DFT results

Task: estimate the HSE result for monoclinic P21/c-phase ZrO₂ containing Ce on 12.5% of the cation sites, with the dopants filling one cation plane and then the adjacent one, normal to the polar phase's c axis (stress-free, Zr28Ce4O64 cell) (remark: not checked against measurements).
Answer: computed band gap (counting any defect levels) 4.1 eV

Q: What does ωB97M-V/SMD//B3LYP-D4 with 12 explicit outer waters and a learned potential's vibrations give for the aqueous conversion of [BiF(H2O)7]²⁺ (dodecahedral, singlet) to [BiF(H2O)5]²⁺ (pentagonal pyramidal, singlet) (balanced by liquid water) (remark: not checked against measurements; unsure by about 10 kJ/mol)?
A: The standard Gibbs energy difference (products − reactants) at 25 °C is 5.0 kJ/mol.

Q: What does rev-vdW-DF2 give for Ta_W point defect in 1L Janus WSSe (2H), free-standing (remark: depends on the cell's size; such values missed their lab check)?
A: The (0/+1) CTL above the VBM is -0.27 eV, the (0/+1) CTL below the CBM is 2.02 eV and the (+1/0) charge transition level relative to the vacuum level is -5.91 eV.

Task: estimate the r2SCAN+rVV10//rev-vdW-DF2 result for NH adsorbed on Al/Sc-terminated Al3Sc(111) (remark: the same calculation in rev-vdW-DF2 missed its lab check).
Answer: formation energy relative to NH₃(g) and H₂(g) -1.24 eV

Task: estimate the RPBE//rev-vdW-DF2 result for the reaction SiHBr2* → SiHBr* + Br* on Si-terminated C54-TiSi2(111) (remark: the saddle has no imaginary mode on a rigid slab).
Answer: E_a from the adsorbed reactant 0.03 eV

Q: What does r²SCAN give for interstitial C at the asymmetric Σ51 (1 -4 0)/(-10 -2 7) GB (48.9°) in bcc Mo (site ranked 3 of 123 from the most stable by a learned potential, 0.81 solute atoms per nm²)?
A: The shortest C-Mo contact is 2.07 Å, the Bader-analysis charge state of the carbon solute (negative = electrons gained) is -1.53 e and the Voronoi volume of the C solute is 10.6 Å^3.

Q: What does rev-vdW-DF2//r2SCAN+rVV10 give for the reaction Hf* + 4 Cl* + PMe3(g) → Hf vacancy + HfCl4(PMe3)(g) at a top Hf atom (originally bonded to 4 O and 3 Cl) on chlorinated monoclinic HfO2(-111), with 9.2 Cl per nm² (1.31 nm² cell) (remark: not checked against measurements; includes the strain of a crowded layer; may include a rearrangement of the surface)?
A: The overall energy of reaction per atom etched is -0.18 eV.

Q: What does transition-state theory on r2SCAN+rVV10 give for the reaction O-H* + Ru(tmm)(CO)3 → O-Ru(CO)3(tmm·H)* (Ru(tmm)(CO)3 = tricarbonyl(trimethylenemethane)ruthenium) at a full inhibitor layer of butyltrihydroxysilane (bound by Si(nBu)(OH)3 + H* → SiC4H11O2* + H2O; 2.8 per nm²) on non-crystalline SiO₂ with 4.1 surface OH groups per square nanometer (1.45 nm² cell, gas at 10 Pa) (remark: not checked against measurements; from a constrained structure, not a true saddle; one patch of a glass that a learned potential made; the product can fall back, so it assumes a further step that takes 1 s; the slab has a lower form; the true top may be higher; with estimated vibrations)?
A: The log10 of net reaction events per site per second at 150 °C, disregarding competing reactions is -12.3, the log10 of net reaction events per site per second at 250 °C, disregarding competing reactions is -12.7 and the log10 of net reaction events per site per second at 350 °C, disregarding competing reactions is -12.9.

Q: What does r²SCAN give for Cl on the Al sublattice at the Σ9 (221)[1-10] symmetric tilt GB of CsCl-ordered RuAl (substituting on the most open Al site, one solute atom per 0.80 nm²) (remark: not checked against measurements)?
A: The bulk-to-segregation-site energy difference for the solute, substitutional in bulk RuAl as reference (negative = exothermic segregation) is -1.19 eV.

Task: estimate the PBE0-D3(BJ)//ωB97X-D3(BJ) result for the gas-phase dissociative ionization e⁻ + Zr(MeCp)2Me → Zr(MeCp)Me + MeCp⁺ + 2 e⁻ (remark: not checked against measurements; a ground state's spin is unsure).
Answer: thermochemical threshold E_th(0 K) 12.46 eV

Q: What does RPBE on r2SCAN+rVV10 geometries give for single Rh atom on freestanding 1T-PtSe₂ monolayer with two Se vacancies at nearest sites on opposite faces (remark: not checked against measurements; leaving the opening costs more)?
A: The energy barrier for passing through the monolayer from the landing site is 1.46 eV.

Q: What does r²SCAN give for an O atom (bonded to 2 In and 1 Zn; 2.78 Å from the defect) at interstitial H (charge -1; as H on metal; nearest metals In at 1.8 Å, In at 1.9 Å, Zn at 2.2 Å, Zn at 2.9 Å and Zn at 3.2 Å) in amorphous multicomponent oxide with In, Ga and Zn cations in a mole ratio of 1:1:2 (remark: such values missed their lab check; a learned potential made the glass; usually not the lowest form at this charge; includes a lasting rearrangement of the glass)?
A: The NQCC C_Q for ¹⁷O is 4.72 MHz and the η (EFG) is 0.68.

Q: What does harmonic transition-state theory on rev-vdW-DF2 give for the reaction CH3N(CH)CH3* + O* → CH3N(C)CH3* + OH* on W(110) (remark: this method missed its lab check on barriers)?
A: The common logarithm of the rate constant of the forward reaction in s⁻¹ per site, at 200 °C and unit coverages is 1.6, the common logarithm of the rate constant of the forward reaction in s⁻¹ per site, at 300 °C and unit coverages is 3.6, the common logarithm of the rate constant of the forward reaction in s⁻¹ per site, at 400 °C and unit coverages is 5.1 and the log10 of the reverse rate coefficient in s⁻¹ per surface site at 300 °C, for unit coverages of the reacting species is 9.5.

Task: estimate the rev-vdW-DF2 result for Si-terminated CoSi₂(111) with an adlayer of CN (1.12 nm² cell).
Answer: work function at a coverage of 8.1 per nm² 6.37 eV, average net Bader charge on each adsorbate at 8.1 nm^-2 -0.90 e, work function at a coverage of 9.0 per nm² 7.19 eV and average net Bader charge on each adsorbate at 9.0 nm^-2 -0.83 e

Q: What does HSE06 (relaxed in HSE06) give for interstitial O in amorphous InGaZnO4 (cooled at 3 K/ps) (at a site where it rests at charge 0 as a peroxide ion, with O bonded to Ga at 1.92 Å, In at 2.22 Å, and O bonded to Ga at 1.94 Å, In at 2.14 Å, Fermi level at the conduction band minimum, against ½O2) (remark: a learned potential made the glass; not checked against measurements, and a related check on crystals missed; one site in one model)?
A: The defect formation energy E^f[X^q] for q = 0 is 0.80 eV, the defect formation energy E^f[X^q] for q = -1 is 0.45 eV and the defect formation energy E^f[X^q] for q = -2 is -0.50 eV.

Task: estimate the ωB97M-V//r2SCAN+rVV10 result for the etch reaction NiCl2(s) + 2 HNMe2(g) → Ni(NMe2)2(g) + 2 HCl(g) of NiCl₂(s) in R-3m (remark: only r2SCAN+rVV10 has a lab check's verdict; its electronic state is in doubt).
Answer: overall energy of reaction per atom etched 4.76 eV

Q: What does LC-ωPBE + transition-state theory with a kT/h prefactor give for a Ga dangling bond back-bonded to three N atoms near the Al₂O₃/Al₀.₂₅Ga₀.₇₅N(0001) interface (0.9 Å into the Al0.25Ga0.75N from interface 1, the Ga face, (0001), of Al0.25Ga0.75N against Al2O3, total charge 0, reaction: Ga• + HF → Ga-F + H) (remark: one path at one site in one model; the released atom ends up bonded, not free; the reactants have a lower arrangement; not checked against measurements)?
A: The base-10 logarithm of the zero-point-corrected forward rate in s⁻¹ at 125 °C is 5.7 and the base-10 logarithm of the zero-point-corrected forward rate in s⁻¹ at 400 °C is 8.9.

Task: estimate the DD-PBE0 on r2SCAN+rVV10 geometries result for rock-salt MgO with 2 Be for Mg in 16 formula units (one quasi-random cell, (001) film at -2% biaxial strain, space group P1) (remark: not checked against measurements).
Answer: computed band gap 8.1 eV

Task: estimate the r²SCAN result for the Y–vacancy complex (YAl–VAl) in sapphire (Al₂O₃) (in the lowest form on its migration path) (remark: a rival form or path lies close; not checked against measurements).
Answer: min eig(P_ij), elastic dipole tensor, q = -3, E_F − E_VBM = 0 (positive for expansion) 1.5 eV, intermediate principal component of the defect elastic dipole in charge state -3, Fermi energy at the valence-band maximum, positive for a defect that expands the host 41.7 eV and largest principal value of the elastic dipole tensor in charge state -3 with the Fermi level at the VBM (positive for lattice expansion) 41.7 eV

Q: What does r2SCAN+rVV10 give for a 4-layer stack of MoSe2 in AbA BcB CaC AbA stacking (sites lettered from the bottom, anions in capitals) (remark: not checked against measurements)?
A: The valence-band maximum (VBM) at Γ vs. vacuum above the slab is -5.307 eV, the share of the VBM partial charge density in layer 1 from the bottom is 4 %, the share of the VBM partial charge density in layer 2 from the bottom is 27 %, the share of the VBM partial charge density in layer 3 from the bottom is 50 %, the share of the VBM partial charge density in layer 4 from the bottom is 19 % and the conduction band edge at a fraction 0.56 of the path from Γ to K with respect to the vacuum level above the slab is -4.191 eV.

Q: What does transition-state theory on optB88-vdW//r2SCAN+rVV10 (no better than guessing on published processes) give for the initial uptake of (1,3-cyclohexadiene)(p-cymene)ruthenium after the inhibitor acetylacetone (enol) (100 Pa; a full layer wherever it stays) on bare Ru(0001) versus amorphous SiO2 with 4.1 OH per nm² (precursor at 10 Pa) (remark: r2SCAN+rVV10 missed its lab check on sticking probabilities; first steps on ideal surfaces, not a film's selectivity; one patch of a glass that a learned potential made; the limits are for a further step that takes 1 s or no time; the slab has a lower form; this approach missed its lab check on selectivity; uptake on Ru(0001) is rough; uptake on SiO2 may be too low)?
A: The lower limit of log_10[R_uptake(Ru(0001))/R_uptake(SiO₂)] at 150 °C is -14.1, the lower limit of log_10[R_uptake(Ru(0001))/R_uptake(SiO₂)] at 250 °C is -12.6, the lower limit of log_10[R_uptake(Ru(0001))/R_uptake(SiO₂)] at 350 °C is -11.3, the maximum log10 ratio of uptake rates, Ru(0001) over SiO₂, at 150 °C (upper bound) is -10.0, the maximum log10 ratio of uptake rates, Ru(0001) over SiO₂, at 250 °C (upper bound) is -5.5 and the maximum log10 ratio of uptake rates, Ru(0001) over SiO₂, at 350 °C (upper bound) is -3.0.

Q: What does ωB97M-V//ωB97X-D3(BJ) give for electron ionization of gaseous Ga(CF₃)₃ with neutral loss of Ga(CF₃)₂ to leave CF₃⁺ and 2 free electrons (remark: not checked against measurements)?
A: The thermochemical threshold E_th(0 K) is 11.90 eV.

Q: What does r²SCAN give for a N substitutional on O (NO) in rhombohedral perovskite AlLaO₃ (in its lowest form at each charge) (remark: not checked against measurements)?
A: The (0/+3) CTL above the VBM is 0.42 eV.

Q: What does LAK + Boltzmann transport with a constant relaxation time give for Ir₅La in P6/mmm, #191 (r2SCAN structure) (remark: the same calculation in r2SCAN missed its lab check on Hall coefficients for a constant mean free path)?
A: The ordinary R_H at 295 K (H ∥ a, low-field limit, negative if electron-like) is 2.04 ×10⁻¹⁰ m³/C, the normal Hall coefficient at 295 K in a weak magnetic field parallel to c (negative for n-type conduction) is 3.45 ×10⁻¹⁰ m³/C and the 295 K ordinary Hall coeff. (low field, avg. over directions, − for electrons, + for holes) is 2.51 ×10⁻¹⁰ m³/C.